Computed values

| formula | space group | theory | remark | ΔE_f [eV atom⁻¹] | experiment |
|---|---|---|---|---|---|
| Ca3In2O6 | I4/mmm | DFT (LDA) | doubtful: it includes the strain energy of another functional's geometry | -2.5 | - |
| Ti2SbS | R3m | BLYP | doubtful: it includes the strain energy of another functional's geometry | -0.8 | - |
| In2Ga2PSbAs2 | Pm | DFT-HSE06 | - | -0.3 | - |
| Al2PAs | R3m | PET-OMat-S+D3(BJ) (machine-learned potential) | - | -0.5 | - |
| Ca2AuNi2 | Immm | DFT-r2SCAN | - | -0.3 | - |
| Ti5VAu2 | P-4m2 | mBEEF | - | -0.4 | - |
| RbKNa2MgZn3P4 | Cm | DFT-PBEsol | - | -0.4 | - |
| CsNaMg2P2 | P4mm | DFT-PBEsol | - | -0.6 | - |
| Cs4Na2PAs | P-6m2 | r2SCAN+SOC | - | -0.4 | - |
| TiAu5 | P-62m | revTPSS | - | -0.2 | - |
| Pd2CuAgSn8 | I4/mmm | WC | doubtful: it includes the strain energy of another functional's geometry | -0.2 | - |
| BaV2O6 | C222 | DFT-r2SCAN | - | -2.8 | formation enthalpy = -2282 kJ/mol (298 K) |
| CaMg3Sc2Ag6 | I4mm | GAM | - | -0.1 | - |
| MoNiGa | P-62m | DFT-r2SCAN | - | 0.0 | - |
| Mo2CuAl9 | P312 | DFT-HSE06 | - | -0.2 | - |
| NiSiO3 | R-3 | DFT-r2SCAN | - | -2.2 | - |